Calculations on Ga$_{27}$CsGe$_{25}$Te$_{26}$ (P3, no. 143) with r2SCAN+rVV10 yield a mass density of 4.77 g/cc, a signed distance to the hull of all other phases (positive above) of 22 meV per atom and a cohesive energy E$_{c}$ of 3.43 eV/atom.

With r2SCAN+U, we obtain for Ba8Mn13Pd3O40 (P-1) a mass density of 5.53 g/cc and a signed distance to the hull of all other phases (positive above) of 23 meV per atom.

Calculations on YB2C2 (P4/mbm) with PBE yield a mass density of 4.37 g/cc, a signed distance to the hull of all other phases (positive above) of -21 meV per atom, a cohesive energy E$_{c}$ of 6.93 eV/atom and a density of states at the Fermi level of 0.19 per eV per atom.

Calculations on SnPdRhGd (F$\bar{4}$3m, no. 216) with PBE yield a mass density of 10.39 g/cc, a signed distance to the hull of all other phases (positive above) of 48 meV per atom, a cohesive energy E$_{c}$ of 4.82 eV/atom and a density of states at the Fermi level of 0.68 per eV per atom.

Calculations on AuBeRbS$_{2}$ (Cccm, no. 66) with r2SCAN yield a mass density of 5.13 g/cc, a signed distance to the hull of all other phases (positive above) of 31 meV per atom and a cohesive energy E$_{c}$ of 3.76 eV/atom.

Calculations on RbFeS$_{4}$O$_{6}$ (C2/m, no. 12) with r2SCAN+U yield a mass density of 2.85 g/cc and a signed distance to the hull of all other phases (positive above) of 150 meV per atom.

Calculations on GdRhSi3 (I4mm) with r2SCAN yield a mass density of 6.73 g/cc, a signed distance to the hull of all other phases (positive above) of -11 meV per atom, a cohesive energy E$_{c}$ of 5.50 eV/atom and a density of states at the Fermi level of 0.31 per eV per atom.

Calculations on CsTlTe2 (I4/mcm) with r2SCAN+rVV10 yield a mass density of 6.24 g/cc, a signed distance to the hull of all other phases (positive above) of 11 meV per atom and a cohesive energy E$_{c}$ of 2.73 eV/atom.

Calculations on RhPt$_{2}$RbS$_{6}$ (P$\bar{3}$1m, no. 162) with r2SCAN+rVV10 yield a mass density of 5.08 g/cc, a signed distance to the hull of all other phases (positive above) of -14 meV per atom and a cohesive energy E$_{c}$ of 4.42 eV/atom.

Calculations on SnPtPrLi (P6$_{3}$mc, no. 186) with r2SCAN yield a mass density of 8.81 g/cc, a signed distance to the hull of all other phases (positive above) of 64 meV per atom and a density of states at the Fermi level of 0.49 per eV per atom.

With PBE, we obtain for NaZn4Sb3 (P4/mmm) a mass density of 5.23 g/cc, a signed distance to the hull of all other phases (positive above) of 64 meV per atom, a cohesive energy E$_{c}$ of 1.77 eV/atom and a density of states at the Fermi level of 0.23 per eV per atom.

Calculations on FeCeGe$_{3}$ (I4mm, no. 107) with r2SCAN yield a mass density of 7.40 g/cc, a signed distance to the hull of all other phases (positive above) of 18 meV per atom, a cohesive energy E$_{c}$ of 4.48 eV/atom and a density of states at the Fermi level of 0.50 per eV per atom.